r2SCAN run on CuIn7Nb8F48 (R-3) finished: mass per unit volume = 3.46 g/cm^3, energy relative to competing phases = 39 meV atom⁻¹, crystal binding energy relative to isolated atoms = 4.74 eV per atom
r2SCAN run on Ni14Pd2Si16C (P1), no spin finished: mass per unit volume = 6.18 g/cm^3, crystal binding energy relative to isolated atoms = 5.08 eV per atom, density of states at the Fermi energy = 0.276 per eV per atom